Calculated properties

F⁻-mediated oxidation of the Si-Si linkage of cluster SiH(SiH₃)F-SiH₃ (silicon model) by H₂O₂ in H2O, 3 further explicit waters, etchant at 1 mol/L, its parts already together, multistep oxidation
functional: DLPNO-CCSD(T)/CBS//B3LYP-D4 plus ωB97M-V/SMD solvation
remark: this method missed its lab check
ΔG(separated reactants → reactant complex) at 25 °C: 19.5 kJ/mol
Gibbs free energy of the intermediate (adduct) relative to the separated reactants at 25 °C: 25.1 kJ/mol
G(TS2) − G(separated reactants) at 25 °C (TS2: Si–O formation, Si–Si and O–O cleavage, 3 H transfers): 43.4 kJ/mol
Gibbs free energy of the product complex relative to the separated reactants at 25 °C: -540.6 kJ/mol

C on N's site with added H near the interface of Al2O3 on GaN(0001), 6.1 Å into the GaN from interface 2, the N face, (000-1), of GaN against Al2O3
functional: hybrid DFT (HSE06)
remark: one site in one model; not checked against measurements
detachment energy of hydrogen as a free atom, with the charge state staying at 0: 3.37 eV
binding energy of H in the p-type limit (E_F at the GaN VBM, free-atom reference, positive if bound): 3.24 eV
binding energy with respect to free atomic hydrogen for a mid-gap Fermi level in GaN (positive means favourable): 2.56 eV
binding energy relative to an isolated H atom with the Fermi level at the conduction band minimum of GaN (positive = bound): 0.95 eV

wurtzite AlN (P6₃mc, no. 186), O_N–O_N, charge +1, spin 1/2, about Cs symmetry, nucleus: Al with 4 N at 1.88 to 1.90 Å, 5.3 Å from the atom with the most spin
functional: hybrid DFT (HSE06)
remark: this charge is never the stable one; the isotropic part lacks core polarization
aluminum-27 A-tensor principal value closest to zero: 39.4 MHz
²⁷Al principal hyperfine constant A_ii (middle in magnitude): 39.6 MHz
principal ²⁷Al hyperfine coupling of largest magnitude: 45.7 MHz

HCHO adsorbed on Al/Cu-terminated η2-CuAl (001) (b < c < a axis convention)
functional: rev-vdW-DF2
vibrational zero-point energy change accompanying adsorption: 0.08 eV
q_Bader(ads): -1.43 e
change in work function due to adsorption of one adsorbate per 1.23 nm²: 0.32 eV
harmonic ν_max of the adsorbate: 2920 cm^-1